melt-quenched amorphous InGaZnO4 (quench rate 3 K/ps), O atom (bonded to 1 In, 2 Ga and 1 Zn; 3.53 Å from the defect) at interstitial H (charge -1; as a hydroxyl; nearest metals Zn at 2.5 Å, Ga at 2.7 Å, Ga at 2.8 Å, Zn at 2.8 Å and In at 2.9 Å)
functional: r2SCAN meta-GGA
remark: such values missed their lab check; a learned potential made the glass; metals trap two of the electrons, and in HSE06 such forms are almost never as stable as charge +1
¹⁷O C_Q: 3.02 MHz
electric-field-gradient (EFG) asymmetry η: 0.65